DFT results

Formula & Case & Functional & Remark & Result \\
\hline
OH-terminated α-cristobalite SiO$_{2}$(101) with 4.9 single Si-OH groups per nm² & band of the bend of SiH bonded to two N and O (mixed with the torsion of OH bonded to Si; the lower in wavenumber of 2 such; one mode per cell) at the reacting site after the step Hf-O-H* + SiH(NMe2)3 → Hf-O-SiH(NMe2)2* + HNMe2 (earlier: HfCl4 binds at O-H and loses Cl as HCl, then H2O replaces the grafted group's Cl with OH, releasing HCl (three times)), slab model with a cell area of 1.6 nm² & DFT-PBEsol & not checked against measurements; the product may have lower forms & absolute IR intensity A per cell (E-field perpendicular to the surface) 10 km/mol \\
Si(100)-(2×1), with one H on each dimer atom & band of the C-C stretch of CH bonded to two C and Ru (mixed with the bend of CH bonded to two C and Ru; the higher in wavenumber of 2 such; 2 modes per cell) at the reacting site after the step Si-H* + RuCp2 → Si-Ru(C5H5)* + CpH, 1.2 nm² cell & r²SCAN+rVV10 & not checked against measurements; the product may have lower forms & absolute IR intensity A per cell (E-field perpendicular to the surface) 1.2 km/mol \\
β-Si$_{3}$N$_{4}$(0001) with NH$_{2}$ and NH coverages of 6.0 and 6.0 nm⁻² & band of the Si-N stretch of NH2 bonded to Si (one mode per cell) at the reacting site after the step N-H* + SiH3(NiPr2) → N-SiH3* + HNiPr2, slab model with a cell area of 1.5 nm² & DFT-PBEsol & not checked against measurements; the product may have lower forms; rough, from few k-points & total in-plane IR intensity per cell (both components added) 79 km/mol \\
OH-terminated amorphous InGaZnO$_{4}$ (6.9 OH nm⁻²) & band of the bend of OH bonded to Ga (the lower in wavenumber of 2 such; one mode per cell) at the reacting site before the step O-H* + MoO2Cl2 → O-MoO2Cl* + HCl, slab model with a cell area of 1.2 nm² & DFT-PBEsol & not checked against measurements; one small patch, and a learned potential made the glass; rough, from few k-points & total in-plane IR intensity per cell (both components added) 87 km/mol \\